crystal & symmetry & case & method & remark & result \\
\hline
gas-phase protolysis Rh(EtCp)(chd) + HI → Rh(chd)I + EtCpH & - & EtCpH: 1-ethylcyclopentadiene, chd: 1,3-cyclohexadiene & ωB97X-D3(BJ) & - & ΔS_rxn at 298 K and 1 bar 52.1 J/(mol K); ZPE contribution to the enthalpy of reaction 10.1 kJ/mol \\
β-silicon nitride & P6_3/m & H_i-Ti_Si pair, spin state with total moment 0 μB for defect charge -1 and 1 μB for defect charge -2 & HSE06 hybrid DFT & such values missed their lab check & Franck–Condon energy E_FC in final charge state -1, from the ground-state geometry of initial charge state -2 0.78 eV; Huang-Rhys parameter for charge state -1, from the relaxed geometry of charge state -2 11; accepting-mode phonon energy ħΩ for charge state -1, along the -1/-2 configuration coordinate 59 meV; Franck–Condon energy E_FC in final charge state -2, from the ground-state geometry of initial charge state -1 0.77 eV; Huang-Rhys parameter for charge state -2, from the relaxed geometry of charge state -1 11; accepting-mode phonon energy ħΩ for charge state -2, along the -1/-2 configuration coordinate 57 meV \\
additional palladium atom in the amorphous Ru80P20 matrix & - & largest interstitial voids as initial sites, relaxed, arithmetic mean over sites & PBEsol on r²SCAN geometries & not checked against measurements; a learned potential made the glass; some hops don't start from their lowest state & solution energy at the transition state of the lowest-barrier hop (bulk Pd reference) 2.04 eV \\
beta-gallium(III) oxide & C2/m & Sn_Ga-F_O pair, charge 0, on the O site with 3 Ga at 1.84 to 1.94 Å and the Ga site with 6 O at 1.94 to 2.07 Å, atom: O with 2 Ga at 1.82 to 1.83 Å and 1 Sn at 2.13 Å, 2.1 Å from the defect & PBEsol ΔSCF on r²SCAN geometries & such values missed their lab check & O 1s binding energy shift with respect to the corresponding site in the pristine bulk -0.39 eV; O 1s BE shift referenced to the mean over O sites in the pristine host -0.28 eV \\